Computed values

Compound; Symmetry; Case; Method; Remark; Result; measured
TiPtSe2Te2; P3m1; atomically thin sheet, 1 layer; PBE+D3(BJ); -; energy of cleavage 0.62 J m-2; -
Li3Cl2I (100); I4/mmm; 11.6 Å film; GGA-PBEsol; -; CBM depth below vacuum 1.88 eV; -
gamma-CuI; F-43m; -; LDA; doubtful: it includes the strain energy of another functional's geometry; formation energy -0.36 eV per atom; formation enthalpy -67.8 kJ/mol (marshite, 298 K)
HfTiSe4 (hafnium titanium selenide); P-3m1; neutral Ti antisite on the Hf site (Ti_Hf), 24-atom cell, from the pure elements; GGA-PBE; doubtful: it includes the strain energy of another functional's geometry; defect formation enthalpy ΔHf 0.56 eV; -
InAl3As4 (indium aluminum arsenide); Cm; (010) surface, 6.1 Å film; GGA-PBEsol; -; ionisation energy 5.39 eV; -
BiSbTe3; -; Ti on the Sb site (Ti_Sb) in a sheet, 1 in 4; GGA-PBEsol; doubtful; substitution energy E_sub -0.96 eV; -
SrPb2MgNb2O9; P-3m1; -; GGA-PBE; -; "ρ 7.065 g/cm^3; average nearest-neighbor distance 2.130 Å; cell parameter a 5.733 Å; c lattice constant 7.071 Å; mean Sr–neighbor distance (12 nearest neighbors) 2.842 Å; mean Pb–neighbor distance (12 nearest neighbors) 2.892 Å"; -
GaAlSb2 (gallium aluminum antimonide); R3m; (11-20) surface, 8.7 Å film; PBE+D3; -; ionisation energy 4.70 eV; -